Simulation summary

## hexagonal vanadium ditelluride [P-6m2, hexagonal], antimony incorporated on the tellurium sublattice (site 1 of 4), dopant: Sb, 4.17%
rVV10 results
density of electronic states g(E) within roughly 0.4 eV on either side of the Fermi level: 0.658 states/eV per atom
degree of spin polarisation around E_F: -10.52 %
net magnetic moment of the simulation cell (spin only): 11.35 μ_B
maximum local spin moment: 1.097 μ_B

## cubic nickel disilicide [Fm-3m, cubic], tantalum incorporated on the nickel sublattice, 1 out of 8
r2SCAN meta-GGA results
density of electronic states g(E) within roughly 0.4 eV on either side of the Fermi level: 0.338 states/eV per atom